Computed values

SevenNet-l3i5 (machine-learned potential) gives a (1 1 0) slab of cadmium telluride (CdTe) (slab thickness = 6.8 Å) a surface energy per unit area of 0.2 J/m2.
SCAN predicts that the (110) surface of rock-salt SnSe in Fm-3m (6.3 Å film) (remark: doubtful: it includes the strain energy of another functional's geometry) has a surface energy per unit area of 0.5 J/m2.
PBEsol+D3(BJ) gives the Mg1 S1 Se1 Zn1(11-20) surface in P3m1 (slab thickness = 6.1 Å) (remark: doubtful: it includes the strain energy of another functional's geometry) a surface energy per unit area of 0.8 J/m2.
DFT (PBE) gives the Al1 B1 N2(11-20) surface in R3m (slab thickness = 8.5 Å) (remark: doubtful: it includes the strain energy of another functional's geometry) a surface energy per unit area of 1.1 J/m2.
RPBE predicts that the As1 Cl1 Mg2(11-20) surface in R3m (slab thickness = 10.9 Å) (remark: doubtful: it includes the strain energy of another functional's geometry) has a surface energy per unit area of -0.1 J/m2.
DFT (PBE) gives the Pb1 Si1(11-20) surface in P63mc (slab thickness = 6.6 Å) a surface energy per unit area of 0.6 J/m2.
DFT (PBEsol) gives the (10-10) surface of Cu2InGaO4 in P-3m1 (8.2 Å film) a surface energy per unit area of 0.7 J/m2.
vdW-DF-C09 gives a (1 1 0) slab of aluminum arsenide (AlAs) (slab thickness = 8.1 Å) (remark: doubtful: it includes the strain energy of another functional's geometry) a surface energy per unit area of 1.0 J/m2.
DFT (PBEsol) gives the (110) surface of tetragonal SiS2 in I-42d (13.3 Å film) a surface energy per unit area of 0.7 J/m2.
PET-OMat-S (machine-learned potential) predicts that the (11-20) surface of Hg2SSe in P3m1 (8.7 Å film) has a surface energy per unit area of 0.1 J/m2.
PET-MAD-S 1.6 (machine-learned potential) gives the Ag1 F2 Li1(1 0 0) surface in Pmn21 (slab thickness = 7.8 Å) a surface energy per unit area of 0.4 J/m2.
DFT (PBEsol) gives the ordered Zr0.5Ti0.5O2(1 0 0) surface in Pmma (slab thickness = 5.8 Å) a surface energy per unit area of 0.8 J/m2.